Computed values

We ran HSE06 on Y₂CF₂(112̄0) (P3̄m1, #164) (5.4 Å thick) and found that its calculated energy gap is 1.1 eV.